First-principles data

Formula; Space group; Method; Remark; ΔE_f [eV/atom]
Mg-Ag-Ga compound Mg₆AgGa₂; P6̄2m, No. 189; optB88-vdW; doubtful: it includes the strain energy of another functional's geometry; -0.17
Zn₃CdTe₃S; Amm2, No. 38; GGA-PBEsol; -; -0.46
BiSb₃Se₂Te₄; Pm, No. 6; rVV10; -; -0.21
MnSnNi10; C2/m; HSE; doubtful: the cell isn't fully relaxed; -0.18
Mo-Ni-Cu compound MoNiCu; P6̄m2, No. 187; r²SCAN; -; 0.06
rubidium silver hydride (RbAg₂H₃); Immm, No. 71; GGA-PBEsol; -; 0.06
NbTiGe₂Si₂; C2, No. 5; GGA-PBEsol; -; -0.55
Ge₂SSe₂Te; P3m1, No. 156; rVV10; -; -0.09
Sn₂Ge₂SSe₃; R3m, No. 160; LDA; doubtful: it includes the strain energy of another functional's geometry; -0.31
SnGe₅C₂; R3m, No. 160; r²SCAN; -; 0.52
Ta2Sn2S7Se; P3m1; r2SCAN+SOC; doubtful: it includes the strain energy of another functional's geometry; -0.78
SnCdAg₂SeSTe₂; Cm, No. 8; r²SCAN; -; -0.33
Y-Rh-Ag-Zn compound YRhAgZn; F4̄3m, No. 216; OFR2; -; -0.35
MgTl2SeSTe2; P1; r2SCAN+SOC; -; -0.48
gold lanthanum oxide (AuLaO₂); P2₁/m, No. 11; HSE; -; -2.26
Ga2CS; I-42d; PET-OMat-S+D3(BJ) (machine-learned potential); -; -0.23
strontium palladium arsenide (SrPdAs); P6₃/mmc, No. 194; PET-OMAD-S (machine-learned potential); -; -0.95
BeCd3Te4; P3m1; r2SCAN+rVV10; doubtful: it includes the strain energy of another functional's geometry; -0.43
indium cadmium gallium fluoride (InCdGaF₆); P312, No. 149; r²SCAN; -; -2.49
MnGe4; Im-3m; HSE; doubtful; 0.30
Sc₂OSeF₂; R3̄m, No. 166; r²SCAN; -; -3.40
scandium selenide (Sc₂Se₃); Pnma, No. 62; HSE; -; -1.81
V-Cu-Ni compound VCuNi; P6̄m2, No. 187; r²SCAN; -; 0.05
Hf2Zr4Ga3O3; P1; r²SCAN; -; -1.51